Simulation summary

We ran HSE06 on r2SCAN geometries on an In atom (bonded to 6 O at 2.10 to 2.32 Å) in non-crystalline In–Ga–Zn oxide with [In]:[Ga]:[Zn] = 1:1:2 (defect-free, quenched sample 8) (remark: such values missed their lab check, which had only other elements; a learned potential made the glass) and found that its ¹¹⁵In NQCC (C_Q) is -134 MHz.

When an O atom (bonded to 1 In and 2 Ga; 3.84 Å from the defect) at interstitial H (charge +1; as a hydroxyl; nearest metals Ga at 2.3 Å, In at 2.6 Å, In at 2.8 Å, Ga at 3.1 Å and In at 3.2 Å) in non-crystalline In–Ga–Zn oxide with [In]:[Ga]:[Zn] = 2:1:1 is calculated with LAK on r2SCAN geometries (remark: such values missed their lab check; a learned potential made the glass; includes a lasting rearrangement of the glass), the NQCC C_Q for ¹⁷O is 5.70 MHz.

When the reaction Al(CH3CH(CH2)CH3)3* → Al(CH3CH(CH2)CH3)2* + CH3CH(CH2)CH3* on Al/Sc-terminated Al3Sc(111) precovered with 6.9 Cl per nm² (2.03 nm² cell) is calculated with harmonic transition-state theory on RPBE//rev-vdW-DF2 (remark: the layer rearranges into a higher form than its reference, and a lower one may exist; any barrier to entering the layer is left out; may be too fast, as any rise to the separated fragments isn't counted), the base-10 logarithm of the reaction probability per incident gas molecule at 300 °C, if not blocked by the layer is -22.4.

We ran RPBE//rev-vdW-DF2 on N(CH3)2 on the Al-terminated (110) surface of Al3Ta precovered with 8.6 O/nm² (1.4 nm² cell) (remark: the same calculation in rev-vdW-DF2 missed its lab check on clean surfaces; the surface itself rearranges; the layer rearranges into a lower form than its reference; the search may have missed a lower arrangement of the layer) and found that its ΔE_f (vs. CH4(g), NH3(g), H2(g)) is 1.08 eV and its coverage-induced change in adsorption energy from the clean surface (positive if weaker) is -0.54 eV.